{"formula": "wurtzite gallium nitride", "case": "defect pair of a nitrogen vacancy and a beryllium-on-gallium substitution, total magnetic moment 1 μB for q = +1 and 0 μB for q = 0", "xc": "HISS", "remark": "one charge is never the lowest (negative U); such values missed their lab check", "vertical emission energy if radiative (electron capture at charge +1) [eV]": 1.61, "vertical photoionization energy (electron release from charge 0) [eV]": 3.71, "vertical emission energy if radiative (hole capture at charge 0) [eV]": 0.35, "vertical photoionization energy (hole release from charge +1) [eV]": 2.44}